{"formula": "SrCrF6(11-20) slab", "sg": "R-3m", "case": "3.6 Å thin film", "xc": "HSE06", "highest spin magnetic moment among all atomic sites [μ_B]": 1.957}
{"formula": "Sn3Si4Ge7", "sg": "R3", "case": "antimony replacing germanium (site 2 of 3), substitution level 1/14", "xc": "rev-vdW-DF2", "remark": "doubtful: the k-mesh, or the interpolation on it, may be too coarse", "substitution energy E_sub [eV]": 0.47}
{"formula": "YbIn2O4", "sg": "R-3m", "xc": "PBEsol", "mean atomic volume [Å3/atom]": 14.4}
{"formula": "BaMgAuSi2", "sg": "F222", "xc": "LDA", "computed energy gap [eV]": 0.00}
{"formula": "ScInS2", "sg": "R-3m", "xc": "LAK", "CBM effective mass [m0]": 0.85}
{"formula": "Bi4Ta2O11", "sg": "P-1", "case": "zirconium replacing tantalum (site 1 of 2), substitution level 1/4", "xc": "SCAN", "net spin magnetic moment per cell [μ_B]": 1, "highest spin magnetic moment among all atomic sites [μ_B]": 0.168}
{"formula": "alpha-cristobalite GeO2", "sg": "P41212", "case": "Ag substituting for Ge, 1 in 8", "xc": "PBEsol+D3(BJ)", "remark": "doubtful: it includes the strain energy of another functional's geometry", "substitution energy E_sub [eV]": 7.49}
{"formula": "Ge2Sb4S3Te5", "sg": "Cm", "case": "phosphorus replacing sulfur (site 1 of 3), substitution level 1/9", "xc": "LDA", "remark": "doubtful: it includes the strain energy of another functional's geometry", "substitution energy E_sub [eV]": 0.93}
{"formula": "Mg6La2Ge3", "case": "(10-10)-oriented film, thickness t ≈ 7 Å (ordered-cell indices), Pb substitution at the outermost Ge sites", "xc": "optB86b-vdW", "near-Fermi-level density of states (DOS, window half-width ≈ 0.2 eV) [states/eV per atom]": 0.611}
{"formula": "SrNi4In2(1 0 1) slab", "sg": "I4/mcm", "case": "11.0 Å thin film", "xc": "r2SCAN+rVV10", "near-Fermi-level density of states (DOS, window half-width ≈ 0.2 eV) [states/eV per atom]": 0.810}
{"formula": "YSc2Pd4Zn", "sg": "R-3m", "case": "In substituting for Zn, 1 in 4", "xc": "r2SCAN", "near-Fermi-level density of states (DOS, window half-width ≈ 0.4 eV) [states/eV per atom]": 0.594}
{"formula": "VP4(0 0 1) slab", "sg": "C2/m", "case": "9.8 Å thin film", "xc": "r2SCAN-L", "work function Φ [eV]": 5.20}
{"formula": "Ag7In6(10-11) slab", "sg": "R-3m", "case": "14.4 Å thin film", "xc": "r2SCAN+D4", "surface energy γ [J m-2]": 0.72}
{"formula": "NbMoGe4(1 1 0) slab", "sg": "C2/m", "case": "9.3 Å thin film", "xc": "rev-vdW-DF2", "remark": "doubtful: it includes the strain energy of another functional's geometry", "surface energy γ [J m-2]": 1.85}
{"formula": "La2AuCu4Si3", "sg": "C222", "case": "gallium replacing silicon (5-fold site), substitution level 1/9", "xc": "PBEsol", "near-Fermi-level density of states (DOS, window half-width ≈ 0.4 eV) [states/eV per atom]": 0.458}
{"formula": "MgS2(11-20) slab", "sg": "R-3m", "case": "9.8 Å thin film", "xc": "r2SCAN", "⟨d_NN⟩ [Å]": 2.227, "height difference between the highest and lowest nuclei in the film [Å]": 7.938, "closest atom–atom distance [Å]": 2.070}
{"formula": "NbPt8", "sg": "I4/mmm", "case": "(001) surface, 5.9 Å film", "xc": "HSE06", "computed energy gap [eV]": 0.00}
{"formula": "K2Cu3Ge5O14", "sg": "P-1", "xc": "PBEsol+DMFT", "max. long-lived d moment (PM state) [μ_B]": 0.868, "highest instantaneous on-site magnetic moment of the d electrons [μ_B]": 0.942}
{"formula": "Ta2PtAl3", "sg": "R-3m", "case": "neutral Ta vacancy, 24-atom cell", "xc": "rev-vdW-DF2", "near-Fermi-level density of states (DOS, window half-width ≈ 0.4 eV) [states/eV per atom]": 0.500}
{"formula": "LiCu3MnSe4", "sg": "P-43m", "case": "Bi substituting for Mn, 1 in 4", "xc": "r2SCAN", "unit-cell parameter a [Å]": 5.726, "mean distance between the dopant and its 4 nearest neighbours [Å]": 2.747, "change in cell volume per atom [%]": 2.735}
{"formula": "Cd2HfSnO6", "sg": "R3", "xc": "optPBE-vdW", "computed largest energy gap near the Fermi level [eV]": 2.085, "computed ε(lowest unoccupied) − ε(highest occupied) [eV]": 2.085}
{"formula": "Mn3GeC", "sg": "I4/mcm", "case": "N substituting for C, 1 in 8", "xc": "PBEsol", "remark": "doubtful", "near-Fermi-level density of states (DOS, window half-width ≈ 0.4 eV) [states/eV per atom]": 0.657, "spin polarization near E_F [%]": -3.38, "net spin magnetic moment per cell [μ_B]": 7.049, "highest spin magnetic moment among all atomic sites [μ_B]": 1.857}
{"formula": "CaAs2(0 1 0) slab", "sg": "Pnma", "case": "3.8 Å thin film", "xc": "LDA", "valence band maximum below the vacuum level [eV]": 4.80}
{"formula": "CsPbI3", "sg": "Cmcm", "case": "neutral lead vacancy, 30-atom host supercell, chemical potentials taken from the elemental phases", "xc": "r2SCAN", "formation energy E_f [eV]": 3.83}
{"formula": "Mg2Pt3Ga2", "sg": "R-3m", "case": "neutral carbon in an interstitial position, 28-atom supercell", "xc": "HSE06", "near-Fermi-level density of states (DOS, window half-width ≈ 0.4 eV) [states/eV per atom]": 0.246}
{"formula": "Al3In2P3Sb2", "sg": "Imm2", "xc": "PBEsol", "ΔE_f [eV per atom]": -0.25}
{"formula": "Ru3Co3Ni2Al4(1 0 0) slab", "sg": "P2/m", "case": "18.2 Å thin film", "xc": "r2SCAN", "near-Fermi-level density of states (DOS, window half-width ≈ 0.2 eV) [states/eV per atom]": 0.768, "spin polarization near E_F [%]": -14.15, "highest spin magnetic moment among all atomic sites [μ_B]": 1.631}
{"formula": "V4MoIr5(1 0 1) slab", "sg": "P4/mmm", "case": "5.4 Å thin film", "xc": "PET-OMat-S (machine-learned potential)", "surface energy γ [J m-2]": 2.73}
{"formula": "CoPtNi3", "sg": "I4mm", "xc": "MACE-MPA-0 (machine-learned potential)", "wavenumber of the lowest-lying optical phonon at the Brillouin zone centre (negative if imaginary) [1/cm]": 89.78}
{"formula": "WAlO4", "sg": "C2/m", "case": "(110) surface, 14.5 Å film", "xc": "PBEsol", "valence band maximum below the vacuum level [eV]": 5.42}
{"formula": "MgYGe", "sg": "I4/mmm", "case": "antimony replacing germanium, substitution level 1/10", "xc": "HSE06", "near-Fermi-level density of states (DOS, window half-width ≈ 0.4 eV) [states/eV per atom]": 0.260}
{"formula": "CdAl4SbP3Se", "sg": "Pm", "xc": "PET-OMAD-S (machine-learned potential)", "mean atomic volume [Å3/atom]": 23.2}